DFT results

At the r2SCAN+rVV10 level, Y2BiSb [#141] shows a colour CIELAB (L*) of 69, a colour CIELAB (a*) of 0.00, a colour CIELAB (b*) of 0.00 and a colour CIELAB (C*) of 0.00.

According to DFT-r2SCAN, Sr2ZnGeSi2 [#194] has a colour CIELAB (L*) of 69, a colour CIELAB (a*) of -1, a colour CIELAB (b*) of 3 and a colour CIELAB (C*) of 3.

According to DFT-r2SCAN, ZrMoCr4 [F-43m] has a colour CIELAB (L*) of 84, a colour CIELAB (a*) of 0.00, a colour CIELAB (b*) of 1 and a colour CIELAB (C*) of 1.

At the r2SCAN+rVV10 level, NbBi2 [#140] shows a colour CIELAB (L*) of 78, a colour CIELAB (a*) of 1, a colour CIELAB (b*) of 0.00 and a colour CIELAB (C*) of 1.

According to DFT-r2SCAN, LaPdIn6 [#123] has a colour CIELAB (L*) of 83, a colour CIELAB (a*) of 0.00, a colour CIELAB (b*) of -2 and a colour CIELAB (C*) of 2.

At the DFT-r2SCAN level, In2AsSe [R-3m] shows a colour CIELAB (L*) of 69, a colour CIELAB (a*) of -4, a colour CIELAB (b*) of -14 and a colour CIELAB (C*) of 14.

At the DFT-r2SCAN level, Hf4IrPt3 [#25] shows a colour CIELAB (L*) of 76, a colour CIELAB (a*) of 0.00, a colour CIELAB (b*) of 2 and a colour CIELAB (C*) of 2.

At the DFT-r2SCAN level, YSc4Zn5 [#123] shows a colour CIELAB (L*) of 75, a colour CIELAB (a*) of 1, a colour CIELAB (b*) of 2 and a colour CIELAB (C*) of 2.

At the DFT-r2SCAN level, HoCu2In [Fm-3m] shows a colour CIELAB (L*) of 77, a colour CIELAB (a*) of -6, a colour CIELAB (b*) of 7 and a colour CIELAB (C*) of 10.

At the DFT-r2SCAN level, Y5MgAg6 [#71] shows a colour CIELAB (L*) of 72, a colour CIELAB (a*) of 5, a colour CIELAB (b*) of 5 and a colour CIELAB (C*) of 7.

According to DFT-r2SCAN, BaAu2In [#166] has a colour CIELAB (L*) of 78, a colour CIELAB (a*) of 4, a colour CIELAB (b*) of 16 and a colour CIELAB (C*) of 16.

According to DFT-r2SCAN, BaCu2Ag [#166] has a colour CIELAB (L*) of 77, a colour CIELAB (a*) of 7, a colour CIELAB (b*) of 1 and a colour CIELAB (C*) of 7.

At the DFT-r2SCAN level, LaMgPd2P2 [#164] shows a colour CIELAB (L*) of 65, a colour CIELAB (a*) of -4, a colour CIELAB (b*) of -2 and a colour CIELAB (C*) of 4.

At the DFT-r2SCAN level, RuCu2Al3 [#123] shows a colour CIELAB (L*) of 76, a colour CIELAB (a*) of 7, a colour CIELAB (b*) of 2 and a colour CIELAB (C*) of 7.

At the DFT-r2SCAN level, Ca2Ni4SnSb3 [#115] shows a colour CIELAB (L*) of 70, a colour CIELAB (a*) of 5, a colour CIELAB (b*) of 9 and a colour CIELAB (C*) of 11.

At the DFT-r2SCAN level, LaMnC2 [#38] shows a colour CIELAB (L*) of 73, a colour CIELAB (a*) of 0.00, a colour CIELAB (b*) of 5 and a colour CIELAB (C*) of 5.

At the DFT-r2SCAN level, LaRh4Ge6 [I-42m] shows a colour CIELAB (L*) of 77, a colour CIELAB (a*) of -3, a colour CIELAB (b*) of 1 and a colour CIELAB (C*) of 3.

According to DFT-r2SCAN, MoCr2PtN [P4/mmm] has a colour CIELAB (L*) of 78, a colour CIELAB (a*) of 2, a colour CIELAB (b*) of -2 and a colour CIELAB (C*) of 3.

According to DFT-r2SCAN, LaCu2InSn [#129] has a colour CIELAB (L*) of 75, a colour CIELAB (a*) of 0.00, a colour CIELAB (b*) of 3 and a colour CIELAB (C*) of 3.

According to DFT-r2SCAN, beta-TiCu3 has a colour CIELAB (L*) of 76, a colour CIELAB (a*) of 2, a colour CIELAB (b*) of 5 and a colour CIELAB (C*) of 5.

According to DFT-r2SCAN, NbCrMn4 [F-43m] has a colour CIELAB (L*) of 80, a colour CIELAB (a*) of 0.00, a colour CIELAB (b*) of 0.00 and a colour CIELAB (C*) of 0.00.

At the DFT-r2SCAN level, PdAgAl2 [#225] shows a colour CIELAB (L*) of 80, a colour CIELAB (a*) of -2, a colour CIELAB (b*) of 0.00 and a colour CIELAB (C*) of 2.

According to DFT-r2SCAN, Hf2Zn2In [P4/mbm] has a colour CIELAB (L*) of 77, a colour CIELAB (a*) of 2, a colour CIELAB (b*) of 2 and a colour CIELAB (C*) of 3.

At the DFT-r2SCAN level, Ti6Sb2N [#164] shows a colour CIELAB (L*) of 76, a colour CIELAB (a*) of 3, a colour CIELAB (b*) of 6 and a colour CIELAB (C*) of 7.